Tl₃Cr₂PuS₆ [No. 12] was studied in r²SCAN, where its volume equals 22.7 Å³/atom. Na₂BiSbO₄ [No. 5] was studied in r²SCAN, where its volume equals 15.4 Å³/atom. Within r²SCAN, Ca2Au3Ga4Bi [P-4m2] is found to have a volume of 21.8 Å³/atom. Zr₂CoAs [No. 38] was studied in r²SCAN, where its volume equals 17.8 Å³/atom. LaSi₃ [No. 194] was studied in r²SCAN, where its volume equals 19.8 Å³/atom. Tl₂YNpO₆ [No. 225] was studied in r²SCAN, where its volume equals 15.9 Å³/atom. Cd₂PoSe [No. 115] was studied in r2SCAN+rVV10, where its volume equals 32.8 Å³/atom. Within r²SCAN, HfPdPtAl [No. 216] is found to have a volume of 16.4 Å³/atom. Within r²SCAN, IrPdPt2 [P4/mmm] is found to have a volume of 14.9 Å³/atom. Within r²SCAN, BaNiScS₃ [No. 2] is found to have a volume of 22.1 Å³/atom. Within r2SCAN+U, MnIn(BF4)2 [P-3m1] is found to have a volume of 16.0 Å³/atom. Ti2Ga3Al3 [Pmmm] was studied in r²SCAN, where its volume equals 15.3 Å³/atom. Within r2SCAN+U+rVV10, NiPuCl₆ [No. 12] is found to have a volume of 25.0 Å³/atom. Sc2MgFeC [P4/mmm] was studied in r²SCAN, where its volume equals 16.3 Å³/atom. MnV₂Te₄ [No. 227] was studied in r2SCAN+rVV10, where its volume equals 26.9 Å³/atom. Within r²SCAN, HgZnCr2O8 [P-3m1] is found to have a volume of 13.6 Å³/atom.